Calculated properties

compound  space group  system  functional  remark  result
reactant complex of the gas-phase reaction MoH2Cp2 + Si(OCH3)(OSiH3)3 → MoH(OSi(OSiH3)3)Cp2 + CH4  -  singlet; second reactant: a molecular model of a methoxy group; surface modeled: silica  ωB97X-D3(BJ)  -  ΔS with respect to the free reactants at 298 K and 1 bar -195.3 J/(mol K); Hirshfeld fragment charge (first reactant) 0.06 e
one Ca atom on an unsupported 1H-MoS₂ monolayer in which a single Mo is replaced with Re  -  at its adsorption site  r2SCAN+rVV10  -  net atomic charge of Ca from Bader analysis 1.51 e; Hirshfeld spin moment of Ca 0.04 Bohr magnetons; M_tot 1 Bohr magnetons; d_min(Ca–S) 2.61 Å; d_min(Ca–Mo) 3.32 Å
amorphous Ga-Zn mixed oxide with a molar Ga-to-Zn ratio of 1:1  -  H atom (of a hydroxyl; nearest O at 1.003 and 1.73 Å; its O has Ga at 1.88 Å (which has 4 O), Ga at 1.90 Å (4 O)) at interstitial H (charge +1; as a hydroxyl; nearest metals Ga at 2.4 Å, Ga at 2.5 Å, Zn at 2.8 Å, Zn at 2.8 Å and Ga at 3.0 Å)  r²SCAN  such values missed their lab check, which had only other elements; a learned potential made the glass  ²H QCC (C_Q) 0.188 MHz; η_Q 0.14
gas-phase dissociation V(NtBu)Br3 → VBr3 + NtBu  -  -  PBE0-D3(BJ)//ωB97X-D3(BJ)  not checked against measurements; the double hybrid and the other functionals disagree  bond cleavage energy at 0 K 3.68 eV
wurtzite ZnO  P6₃mc  As_O, overall spin moment 2 μB when the defect charge is +1, 1 μB when it is 0  HISS  -  mass-weighted lattice relaxation ΔQ between the +1 and 0 charge states 2.67 amu^½ Å; largest single-atom relaxation between charge states +1 and 0 0.22 Å
sinoite (Si₂N₂O)  -  N_O, overall spin moment 1 μB when the defect charge is 0, 0 μB when it is -1  HISS  such values missed their lab check  emission bandwidth at 0 K for electron capture by a center of charge 0 0.70 eV; PL FWHM (0 K, hole capture, initial charge -1) 0.68 eV
clean m-HfO₂(001)  -  surface O atom (bonded to 2 Hf, and to Si of the adsorbate; 0.1 Å above the adsorbate-free surface's top heavy atom) beside reacted SiMe3(NHSiMe3) (split into C3H10NSi (on Hf) and C3H9Si (on O)), adsorbed at a surface density of 0.95 × 10¹⁴ per cm²  PBEsol ΔSCF on r2SCAN+rVV10 geometries  its lab check passed, but had no case like this; the surface is metastable, as it has a lower form; other products may be lower  O 1s core-level binding energy (CLBE, from the surface's pre-adsorption vacuum level, aligned to one measured peak) 536.96 eV; oxygen 1s core-electron binding energy shift (ΔCEBE) from the same level in the substrate 0.78 eV
the gas-phase protolysis Nb(NH2)Cl4 + NH3 → Nb(NH2)2Cl3 + HCl  -  -  ωB97M-V//ωB97X-D3(BJ)  -  κ_Eck at 100 °C for the highest-lying TS 1; κ_Eck at 200 °C for the highest-lying TS 1; κ_Eck at 300 °C for the highest-lying TS 1; κ_Eck at 400 °C for the highest-lying TS 1
Co  Fm-3m  open step along [11-2] on the (111) surface, unreconstructed, one layer high, from the vicinal (243) surface with terraces 7.3 Å wide  r2SCAN+rVV10 on rescaled PBEsol geometries  such dipoles came out smaller than the few measured ones  step-edge dipole p_step per unit cell along the step (positive if the work function drops) 0.394 D
Pt2Al3  P-3m1  free-standing 0.49 nm diameter [2-1-10] nanowire, 5 atoms per repeat, as Al3Pt2  r²SCAN  not checked against measurements; partly reconstructed from the ideal cut  energy per atom relative to the bulk crystal at 0 K 1.483 eV per atom; surface excess energy based on nominal area at 0 K 1.83 J m⁻²
perovskite BaTiO₃ with 2 K on the Ba site and 1 O vacancy in 8 formula units  -  energetically preferred among the configurations studied, no residual stress, space group No. 8 (Cm), a ≤ b ≤ c (pseudocubic), monodomain at 0 K with strain held fixed  LDA  the same calculation in r2SCAN+rVV10 missed its lab check; the cell is polar, so this may be a frozen ferroelectric's response  mean static dielectric constant ε_0 64.7; total (electronic + ionic) dielectric constant along a 78.9; static relative permittivity along the b axis 78.9; total (ionic + electronic) dielectric constant in the c direction 36.3
hexagonal NbSi₂  P6₂22  carbon diffusing interstitially, direction of minimum diffusion coefficient: [001]  PBEsol + harmonic transition-state theory on rescaled r2SCAN geometries and vibrations  not checked against measurements  log10 diffusivity (m²/s, T = 100 °C) -21.8; log10 diffusivity (m²/s, T = 400 °C) -15.0; log10 diffusivity (m²/s, T = 800 °C) -11.7; apparent activation energy of the diffusion coefficient at 400 °C 1.15 eV; log10 of the diffusion pre-exponential factor D_0 (m²/s) at 400 °C -6.4
P vacancy near the Al₂O₃/In-terminated InP(001) interface  -  depth 8.0 Å into InP from interface 1 (top cation-terminated InP(001)/Al₂O₃ interface), bonded to 4 In  HSE06  one site in one model; a metastable level; this method missed its lab check; includes rebonding  vertical trap level above E_V of InP, charge state 0 → -1 1.57 eV; E_rel (q: 0 → -1, after the vertical transition) 0.59 eV; vertical trap level above E_V of InP, charge state -1 → 0 0.52 eV; E_rel (q: -1 → 0, after the vertical transition) 0.47 eV; 1D configuration coordinate offset ΔQ, charge states 0/-1 13.1 amu^½ Å
the reaction RuH2(PF3)4* → RuH2(PF3)3* + PF3* on Al-terminated RuAl(100) precovered with 1.9 CH3CH(CH2)CH3 per nm²  -  1.61 nm² cell  optB88-vdW//rev-vdW-DF2  the same calculation in rev-vdW-DF2 missed its lab check on clean surfaces' barriers; the clean surface's value is doubtful; further bonds break past the saddle  TS energy shift, covered minus clean surface, gas-referenced 0.38 eV
MgZnSe2  P-4m2  In on Zn's site, an ordered alloy, in the growth that favours it most, with chemical potentials relative to the elements of 0 eV for In and -0.35 eV for Zn  r2SCAN+rVV10 with HSE06 band edges  not checked against measurements  energy of formation for net charge +1 with the electron chemical potential at the VBM -1.57 eV; energy of formation for net charge -1 with the electron chemical potential at the VBM 4.10 eV; ΔH_f (E_F = E_VBM + E_g/2) -0.09 eV
InN in the P63mc structure containing 8.9×10²⁰ silicon impurities per cubic centimeter on 2.78% of the indium lattice positions  -  periodically repeated neutral dopants, lattice constants fixed at the undoped r2SCAN values, no SOC  TASK on r2SCAN geometries  not checked against measurements  relative band velocity at E_F (doped/undoped, with the dopant-array band-folding correction) 0.99; fraction of spectral weight remaining in the unfolded band at the Fermi surface (FS) 96 %; Si band character at E_F 0.7 %; projection of the pristine host band onto the atom the dopant replaces, at the Fermi surface 1.1 %
CH₃OH* → CH₂OH* + H* step on a η2-CuAl(001) slab with Al/Cu termination, Miller indices referred to axes b < c < a  -  -  RPBE//rev-vdW-DF2  not checked against measurements  reaction energy with each species adsorbed separately 0.07 eV
borophosphosilicate glass (Si₂₈B₆P₄O₇₅, B:P:Si = 3:2:14)  -  reaction P=O + H2 → P(H)-OH of one molecule with one P=O bond, for one 1.45 Å bond taken as typical, with the attacked P fourfold coordinated by O at 1.45, 1.57, 1.57 and 1.58 Å and the doubly bonded O 1-fold coordinated by P  r2SCAN+rVV10  barely checked against measurements; the glass is a bond-switching model; probably about 0.2 eV too low, to judge by coupled cluster on molecules  TS energy (relative to the isolated molecule and bare glass) 2.16 eV; activation energy E_a from the lowest-energy pre-reaction state at the bond 2.27 eV
interstitial O near the interface of Al2SiO5 on GaN(0001)  -  1.3 Å into the GaN from interface 2, the N face, (000-1), of GaN against Al2SiO5, bonded to 4 Ga at charge +2, bonded to 3 Ga at charge -2  HISS  one site in one model; includes a wider rearrangement of the stack; the same calculation in HSE06 missed its lab check  0/-2 trap level above the GaN valence band edge 3.02 eV
amorphous In-Ga oxide (In:Ga = 2:1)  -  O atom (neighbours Ga at 1.85 Å (which has 4 O), In at 2.10 Å (5 O), In at 2.30 Å (5 O); 2.93 Å from the defect) at an O vacancy holding one H (charge -1; as H on metal; the missing O was bonded to 2 In and 2 Ga; nearest metals In at 1.9 Å, Ga at 2.1 Å, In at 2.2 Å, Ga at 2.3 Å and Ga at 3.4 Å)  r²SCAN  such values missed their lab check; a learned potential made the glass; it may ionize in a larger cell; metals trap two of the electrons, and in HSE06 such forms are almost never as stable as charge +1; includes a lasting rearrangement of the glass  nuclear quadrupole coupling constant C_Q of ¹⁷O 4.93 MHz; η_Q 0.38
Ru(0001), with a full layer of H in fcc hollows  -  C atom (in a molecule with no bond to the surface; bonded to 3 C and Ru; one of 2 alike) of intact adsorbed Ru(EtCp)2, coverage 0.99 per nm²  r2SCAN on r2SCAN+rVV10 geometries  -  Bader effective charge of carbon in the ground state -0.08 e
isolated slab with 6 metal-atom layers built from bulk antipolar Pbca Hf₀.₅Zr₀.₅O₂ in the (100) orientation  -  Miller indices referred to a 10.0 × 5.2 × 5.1 Å cell, alternating Hf and Zr planes, 1 HCl adsorbed per 27 Å² cell on each surface  r2SCAN+rVV10  not checked against measurements; the bare film is only metastable  total-energy change on adsorption per HCl added to the pristine slab (negative if stabilizing) -2.218 eV
bilayer of GaSe-type GaInS2 (S-In-Ga-S from the bottom) on GaSe-type GaInS2 (S-Ga-In-S from the bottom) sliding from AbbA BaaB to AbbA CbbC stacking  -  registry given bottom first, anions in caps  LDA  not checked against measurements  fixed lattice constant (a = a_monolayer) 3.660 Å; sliding barrier out of AbbA BaaB stacking 16.71 meV per unit cell; sliding barrier per area (out of AbbA BaaB stacking) 1.440 meV/Å²; barrier to interlayer sliding starting from AbbA CbbC stacking 10.88 meV per unit cell; peak interlayer shear stress (out of AbbA BaaB stacking) 305 MPa
the gas-phase oxidative addition Ni(PF3)3 + CH4 → NiH(CH3)(PF3)3  -  -  ωB97M-V on a saddle from the learned potential OrbMol-v2  not checked against measurements; DFT didn't confirm this saddle  singlet TS electronic energy with respect to the isolated reactants 116.9 kJ mol⁻¹